DFT results

perovskite CaTiO3, (001) film clamped to the lattice of SrVO3, space group P21/m, pseudocubic axes a ≤ b, single domain at 0 K and fixed strain by r2SCAN+rVV10 with PBEsol's Born charges and ε∞ (remark: this method missed its lab check; functionals disagree over twofold along one direction; r2SCAN+rVV10 overestimates undoped CaTiO3's permittivity) -> mean static permittivity 790, static permittivity normal to the film 382, static permittivity along a 840, static permittivity along b 1150, static permittivity along c 380
Ca(allyl)(g) → Ca(g) + allyl(g) by PBE0-D3(BJ)//ωB97X-D3(BJ) (remark: not checked against measurements) -> bond dissociation energy at 0 K 1.64 eV
gas-phase reaction BMe3(NMe3) → BMe3 + NMe3 by a collision-limit estimate on ωB97M-V//PBE0-D3(BJ) (remark: not checked against measurements; at the collision or kT/h limit) -> log10 of an upper bound on the high-pressure rate constant in s⁻¹ (300 °C) 13.1
interstitial Cd in amorphous SiO2, total cell charge 0, mean over cells of the lowest-energy site by PBEsol on r2SCAN geometries (remark: not checked against measurements; a learned potential made the glass) -> solution energy (against bulk Cd) 1.18 eV, solution energy (against a free Cd atom) -0.02 eV
β-phase Si3N4 (0001) surface with areal densities of 6.0 NH2/nm² and 6.0 NH/nm², band of the rock of CH3 bonded to C (the 2nd highest in wavenumber of 3 such; 2 modes per cell) at the reacting site after the step N-H* + Hf(NEtMe)4 → N-Hf(NEtMe)3* + HNEtMe, cell area 1.5 nm² by rev-vdW-DF2 (remark: such values missed their lab check in r2SCAN+rVV10; the product may have lower forms) -> harmonic wavenumber (intensity-weighted mean) 866 cm-1
amorphous In-Ga-Zn oxide (In:Ga:Zn = 4:1:1), O atom (bonded to 3 In and 1 Ga at 2.00 to 2.21 Å), defect-free, quenched sample 3 by r2SCAN with semicore states (remark: such values missed their lab check; a learned potential made the glass) -> quadrupole coupling C_Q of ¹⁷O 2.59 MHz
aqueous cleavage of the Si-N bond of Si(OH)3-NHSiH3 (a cluster model of silicon nitride) by water (helped by NH4⁺), 3 additional explicit H₂O, etchant at 1 mol L⁻¹, associative reaction path by r2SCAN-D4/SMD//B3LYP-D4 (remark: this method missed its lab check; the change with temperature is unreliable; ωB97M-V's Si-N barriers are far below those from measured etch rates) -> log10 of the Eyring rate per bond in s⁻¹ (80 °C, 1 mol/L of etchant) 2.7
bare (110) face of molybdenum, reaction Mo(CO)6 → Mo(CO)6* (between the inhibitors) at a full inhibitor layer of butylamine (bound by BuNH2 → C4H10N* + ½ H2; 5.9 per nm²), less one molecule per cell,, 1.54 nm² supercell by optB88-vdW//r2SCAN+rVV10 (remark: not checked against measurements; its electronic state is in doubt; the top may be a constrained point on the way into the layer) -> activation barrier (from the adsorbed state) 1.79 eV
C (Fd-3m), F on C's site, net spin 1 μB at charge 0 and 2 μB at charge -1 by DD-r2SCAN (remark: may be a broken-symmetry spin state; such values missed their lab check) -> relaxation energy (charge 0, from the geometry of charge -1) 0.09 eV, Huang Rhys factor (charge 0, from the geometry of charge -1) 1.4, effective phonon energy (charge 0, along the 0/-1 configuration coordinate) 64 meV, relaxation energy (charge -1, from the geometry of charge 0) 0.08 eV, Huang Rhys factor (charge -1, from the geometry of charge 0) 1.3, effective phonon energy (charge -1, along the 0/-1 configuration coordinate) 63 meV
Rh(211) with adsorbed CF2 by rev-vdW-DF2 (remark: this method missed its lab check) -> formation energy (against HF(g), CH4(g) and H2(g)) 1.57 eV
hydroxylated monoclinic HfO2(-111), with 2.3 terminal OH and 2.3 bridging OH per nm², C atom (in C5H13O2Si; bonded to 2 H and 2 C) of the adsorbed product of the step O-H* + Si(nPr)(OMe)3 → O-Si(nPr)(OMe)2* + MeOH, coverage 0.76 per nm² by r2SCAN ΔSCF on r2SCAN+rVV10 geometries (remark: its lab check passed, but had no case like this; the product may have lower forms) -> core-level C 1s binding energy (from the vacuum level of the adsorbate-free surface, calibrated to one measured line) 289.69 eV
gas-phase reaction BPhCl2 → BCl2 + Ph by a collision-limit estimate on CCSD(T)//PBE0-D3(BJ) (remark: not checked against measurements) -> log10 of an upper bound on the high-pressure rate constant in s⁻¹ (200 °C) -35.0, log10 of an upper bound on the high-pressure rate constant in s⁻¹ (300 °C) -25.5, log10 of an upper bound on the high-pressure rate constant in s⁻¹ (400 °C) -18.8
adsorbed AlH2(hfac) on ruthenium (0001), hfac: hexafluoroacetylacetonate by optB88-vdW//rev-vdW-DF2 (remark: the same calculation in rev-vdW-DF2 missed its lab check on binding energies; some starts fell apart, so it may be short-lived) -> harmonic free energy of adsorption at 10 Pa (200 °C) -2.24 eV, harmonic free energy of adsorption at 10 Pa (300 °C) -1.92 eV, harmonic free energy of adsorption at 10 Pa (400 °C) -1.62 eV
aqueous oxidation of the Si-As bond of Si(OH)3-AsH2 (a cluster model of arsenic-doped silicon) by peracetic acid, stepwise oxidative pathway, 1 M etchant, 3 added explicit waters by ωB97M-V/C-PCM//B3LYP-D4 (remark: this method missed its lab check; B3LYP-D4 and ωB97M-V disagree, so the saddle may be misplaced) -> Gibbs energy barrier at 25 °C (largest rise from the reactants or any minimum reached first) 90.0 kJ/mol, log10 of the Eyring rate per bond in s⁻¹ (25 °C, 1 mol/L of etchant) -3.0
Si + Ru system (two neutral atoms in free space), pair energy minus the sum of the isolated-atom energies, lowest state found by scalar-relativistic PBE0 (remark: not checked against measurements) -> interaction energy (1.1 Å apart) 59.00 eV, interaction energy (1.2 Å apart) 35.34 eV, interaction energy (1.3 Å apart) 20.72 eV, interaction energy (1.4 Å apart) 11.54 eV, interaction energy (1.5 Å apart) 5.547 eV, interaction energy (1.6 Å apart) 1.563 eV
gas-phase dissociative electron attachment e⁻ + ZnMe(OiPr) → Zn(OiPr)⁻ + CH3 by r2SCAN-D4//ωB97X-D3(BJ) (remark: not checked against measurements) -> thermochemical threshold energy at 0 K 1.37 eV
bare NiSi (010) substrate (Pnma axes, b < a, c), Br atom (in Br3Si; bonded to Si, and to Ni of the surface) of reacted SiBr4 (split into Br3Si (on Ni and Si) and Br (on Si)), adsorbed at a surface density of 0.89 × 10¹⁴ per cm² by r2SCAN on r2SCAN+rVV10 geometries (remark: the thin slab distorts; the surface is metastable, as it has a lower form; other products may be lower) -> Bader charge of Br (ground state) -0.59 e, Bader charge of Br (with the core hole, counting its charge) -0.03 e, adsorbate's gain of Bader electrons with the core hole (which overstates the charge transfer) 0.60
AbA BcB CaC AbA BcB CaC AbA BcB-stacked 8-layer MoSe2, stacking written from the bottom layer up, anion sites capitalized by rev-vdW-DF2 with spin-orbit coupling (remark: not checked against measurements) -> share of the valence band maximum on layer 6 from the bottom 24 %, share of the valence band maximum on layer 7 from the bottom 50 %, share of the valence band maximum on layer 8 from the bottom 20 %, conduction band minimum relative to the vacuum above (at 0.56 of the way from Γ to K) -4.614 eV, share of the conduction band minimum on layer 1 from the bottom 26 %, share of the conduction band minimum on layer 2 from the bottom 39 %
bare (110) face of tungsten, reaction [C5H7O2]* + Mo(NMe2)4 → NMe2* + [C5H7O2]Mo(NMe2)3* (Mo(NMe2)4 = tetrakis(dimethylamido)molybdenum) at a full inhibitor layer of acetylacetone (enol) (bound by Hacac → C5H7O2* + ½ H2; 2.7 per nm²), less one molecule per cell,, 1.48 nm² supercell by rev-vdW-DF2//r2SCAN+rVV10 (remark: not checked against measurements; from a constrained structure, not a true saddle; its electronic state is in doubt) -> activation barrier (from the adsorbed state) 2.62 eV
amorphous InGaZnO4, O atom (bonded to 2 In and 2 Ga; 2.67 Å from the defect) at an O vacancy holding one H (charge -1; as H on metal; the missing O was bonded to 1 In, 1 Ga and 1 Zn; nearest metals In at 1.9 Å, Ga at 2.1 Å, Zn at 2.1 Å, Ga at 2.8 Å and Ga at 3.2 Å) by LAK on r2SCAN geometries (remark: such values missed their lab check; a learned potential made the glass; it may ionize in a larger cell; metals trap two of the electrons, and in HSE06 such forms are almost never as stable as charge +1) -> quadrupole coupling C_Q of ¹⁷O 2.41 MHz
Gd-substituted rutile TiO2 (8-f.u. supercell, 2 Gd_Ti, 1 oxygen vacancy), energetically most favorable arrangement found, no external stress, C2 space group, axes of the rutile parent cell with a ≤ b, single-domain fixed-cell response at 0 K by DFT-LDA (remark: the same calculation in r2SCAN+rVV10 missed its lab check; undoped rutile TiO2 comes out much too soft) -> permittivity between fields of ±1 MV/cm (along c) 49.9, polarization induced by 1 MV/cm (along c) 4.33 μC/cm², energy density stored at 1 MV/cm (along c) 2.18 J/cm³
gas-phase reaction [SiH2]2 → 2 SiH2 by ωB97M(2)//PBE0-D3(BJ) (remark: not checked against measurements) -> dissociation enthalpy at 298 K 244.4 kJ/mol
LaF3(0001), reaction La* + 3 F* + 3 HNMe2(g) → La vacancy + La(NMe2)3(g) + 3 HF(g) at a top La atom (originally bonded to 9 F), 1.33 nm² surface cell by RPBE//r2SCAN+rVV10 (remark: r2SCAN+rVV10 missed its lab check on which materials etch) -> overall reaction energy per atom removed 7.82 eV
polar orthorhombic (Pca21) ZrO2 with Ce on 12.5% of the cation sites, (111) film, -2% biaxial strain, one Zr28Ce4O64 SQS by HSE06 on r2SCAN+rVV10 geometries (remark: not checked against measurements) -> theoretical band gap (counting any defect levels) 3.97 eV